DFT results

| Compound | Space group | Method | Result |
|---|---|---|---|
| orthorhombic B$_{4}$N$_{3}$Sb | Amm2 | r²SCAN | energy of formation -0.19 eV/atom |
| VGe2 | P6222 | HISS | theoretical band gap 0.00 eV |